Within DD-PBE0 on HSE06 geometries, O on C's site next to a vacancy of C in 3C-SiC (F-43m) (3C polytype, charge +1, spin 1/2, about Cs symmetry, nucleus: C with 4 Si at 1.86 to 1.91 Å, 1.88 Å from the atom with the most spin, mean of 2 alike) is found to have an isotropic ¹³C hyperfine coupling a of 11.7 MHz, an axial ¹³C hyperfine coupling b (A∥ = a + 2b) of 2.16 MHz and a net spin on the atom (in its Voronoi cell) of 0.021 electrons.